Simulation summary

crystal & symmetry & functional & result \\
\hline
ScNiAlN & P4/nmm, No. 129 & r2SCAN meta-GGA & electric field gradient (EFG) V$_{zz}$ at nitrogen nuclei -1.37 ×10²¹ V/m²; nitrogen electric field gradient (EFG) asymmetry parameter 0.00; magnitude of e²qQ/h at the N site 0.677 MHz; max. NQR freq. (N) 0.508 MHz \\
CrPt$_{5}$As & P4/mmm, No. 123 & r2SCAN meta-GGA & computed E$_{g}$ 0.00 eV \\
NbMn$_{2}$Ni$_{9}$ & P4/mmm, No. 123 & r2SCAN meta-GGA & interband part of Im ε(ω) at a photon energy of 3 eV 21; interband part of Im ε(ω) at a photon energy of 5 eV 6.9 \\
TlNiInF$_{6}$ & P312, No. 149 & r2SCAN+U & mean Ni spin moment together with the spin it induces in its surroundings 2 μ_B \\
Mg$_{2}$CdSeS$_{2}$ & Cmc2$_{1}$, No. 36 & GW (G0W0@r2SCAN) & computed E$_{g}$ 4.13 eV \\
RbCeTiS$_{4}$ & P2$_{1}$/m, No. 11 & r2SCAN+rVV10 & nearest-neighbour Ti–S distance 2.23 Å; nearest-neighbour Ce–S distance 2.88 Å; nearest-neighbour Rb–S distance 3.29 Å \\
YTiSbO$_{6}$ & P312, No. 149 & HSE06 hybrid DFT & computed E$_{g}$ 4.64 eV \\
Ba$_{2}$GeSe$_{2}$S$_{2}$ & P2$_{1}$/m, No. 11 & r2SCAN+rVV10 & stiffness matrix element C$_{46}$ -2.2 GPa \\
C4H5O4NS & P-1 & r2SCAN+rVV10 & Pugh's ratio B/G 2.20; longitudinal sound velocity v$_{L}$ 3.43 km s⁻¹; shear-wave speed c$_{s}$ 1.83 km s⁻¹; average elastic wave velocity v$_{m}$ 2.04 km s⁻¹; Debye characteristic temperature 285 K; κ$_{L}$,min 0.87 W/m-K \\
MgZr$_{4}$Pd$_{5}$ & P4/mmm, No. 123 & r2SCAN meta-GGA & cell volume per atom 18.1 Å³ per atom \\
Ti$_{4}$AlGeC$_{2}$ & P-6m2, No. 187 & r2SCAN meta-GGA & optical dielectric constant (real part, 633 nm) 2.7; imaginary part of the dielectric function at 633 nm 17 \\
La4Ge2Sb & I-42d & r2SCAN meta-GGA & unscreened plasma frequency 1.58 eV; v$_{F}$,rms 1.81 ×10⁵ m/s; interconnect figure of merit ρλ 39.7 ×10⁻¹⁶ Ω m²; smallest principal plasma frequency 1.30 eV; ω$_{p}$,max 2.02 eV; resistivity × MFP along the best axis 26.1 ×10⁻¹⁶ Ω m² \\
K$_{3}$Ir$_{2}$H$_{9}$ & P6$_{3}$/mmc, No. 194 & r2SCAN meta-GGA & pressure derivative of the band gap 18.5 meV/GPa; computed dE_g/d ln V -0.39 eV; computed hydrostatic deformation potential of the lowest direct gap (dE/d ln V) -0.40 eV; inverse volume compressibility 21.3 GPa \\
Au2 Na2 Te4 U1 & C2/m & r2SCAN+rVV10 & convex hull distance ΔE$_{hull}$ 42 meV per atom; cohesive energy 3.61 eV/atom; calculated density 7.89 g cm⁻³ \\
Sc$_{8}$CoGa$_{2}$ & C2/m, No. 12 & r2SCAN meta-GGA & Sc 3d electron count per atom (filled states) 1.9; band center ε_3d − E$_{F}$ of occupied Sc states -1.35 eV; Co 3d electron count per atom (filled states) 7.9; band center ε_3d − E$_{F}$ of occupied Co states -2.11 eV; Ga 4s electron count per atom (filled states) 1.3; band center ε_4s − E$_{F}$ of occupied Ga states -6.62 eV \\
Mg$_{8}$Ir$_{2}$Ga & C2/m, No. 12 & r2SCAN meta-GGA & interband part of Im ε(ω) at a photon energy of 3 eV 12; interband part of Im ε(ω) at a photon energy of 5 eV 4.8 \\
Nb3Mo2Rh & Cmmm & r2SCAN meta-GGA & interband part of Im ε(ω) at a photon energy of 3 eV 22; interband part of Im ε(ω) at a photon energy of 5 eV 17 \\
In$_{7}$Ga$_{4}$ & P-6m2, No. 187 & r2SCAN meta-GGA & ρλ product along the least favorable axis 13.9 ×10⁻¹⁶ Ω m² \\
CaMnTi(PO$_{4}$)$_{3}$ & Cc, No. 9 & r2SCAN+U & m(Mn) 3.28 μ_B \\
BaMn$_{2}$Sn$_{2}$ & I4/mmm, No. 139 & r2SCAN meta-GGA & shear modulus 30.6 GPa; E 75.9 GPa; Poisson's ratio ν 0.24; calculated density 6.05 g cm⁻³; inverse volume compressibility 48.7 GPa; universal elastic anisotropy index 0.17 \\
Ca$_{8}$In$_{3}$ & P-1, No. 2 & r2SCAN meta-GGA & calculated density 3.01 g cm⁻³ \\
Heusler Ru$_{2}$CrSn & - & r2SCAN meta-GGA & 4d-projected local density of states at the Fermi level per eV per ruthenium atom 0.042; 3d-projected local density of states at the Fermi level per eV per chromium atom 0.065; 5s-projected local density of states at the Fermi level per eV per tin atom 0.00; 5p-projected local density of states at the Fermi level per eV per tin atom 0.003 \\
Hf$_{2}$NbZn$_{2}$ & C2/m, No. 12 & r2SCAN meta-GGA & interband part of Im ε(ω) at a photon energy of 3 eV 16; interband part of Im ε(ω) at a photon energy of 5 eV 9.3 \\
La$_{4}$PN$_{2}$Te$_{2}$ & C2/m, No. 12 & r2SCAN+rVV10 & mean net atomic charge of La from Bader analysis 1.77 e; mean net atomic charge of P from Bader analysis -1.38 e; mean net atomic charge of N from Bader analysis -1.65 e; mean net atomic charge of Te from Bader analysis -1.21 e \\
La6FeGe2S14 & P3 & r2SCAN meta-GGA & effective valence band density of states (300 K) 2.4e+20 per cm³; energy separation to the next valence band of the same spin 0.99 eV; separation of the valence-band edges of the two spin channels 0.67 eV \\
GaGeSb & P-3m1, No. 164 & r2SCAN+rVV10 & nearest-neighbour spacing d(Ga–Ga) 2.44 Å; nearest-neighbour spacing d(Ge–Ge) 2.54 Å; nearest-neighbour Ga–Sb distance 2.62 Å \\
LaZrO2N & Pnma & r2SCAN meta-GGA & Pugh's ratio B/G 1.94; longitudinal sound velocity v$_{L}$ 6.86 km s⁻¹; shear-wave speed c$_{s}$ 3.79 km s⁻¹; average elastic wave velocity v$_{m}$ 4.23 km s⁻¹; Debye characteristic temperature 521 K; κ$_{L}$,min 1.4 W/m-K \\
TlPuSn$_{2}$Br$_{8}$ & P-1, No. 2 & r2SCAN+U & energy separation between the spin-up and spin-down valence band maxima 0.23 eV; spin splitting between the conduction band edges 1.31 eV \\
Sc$_{9}$MgHf$_{2}$ & P4/mmm, No. 123 & r2SCAN meta-GGA & stiffness matrix element C$_{11}$ 84.2 GPa; stiffness matrix element C$_{12}$ 42.9 GPa; stiffness matrix element C$_{13}$ 50.3 GPa; stiffness matrix element C$_{33}$ 80.2 GPa; stiffness matrix element C$_{44}$ 44.8 GPa; stiffness matrix element C$_{66}$ 51.5 GPa \\
Li2CuTaSe4 & P-42m & r2SCAN+rVV10 & n-type DOS effective mass 0.92 m₀; effective density of states in the conduction band at 300 K 2.2e+19 per cm³; energy separation to the next conduction band 0.46 eV; hole effective mass m$_{h}$* 1.6 m₀; valence-band density-of-states effective mass 4.5 m₀; effective valence band density of states (300 K) 2.4e+20 per cm³ \\
Sr$_{6}$CdZr(BO$_{3}$)$_{6}$ & R-3, No. 148 & r2SCAN meta-GGA & in-plane (ab) hole effective mass 7.2 m₀; m$_{h}$* along c 6.1 m₀ \\
Ba3Pd8Pt & R-3m & r2SCAN meta-GGA & average imaginary part of the interband relative permittivity (800–2500 nm) 27 \\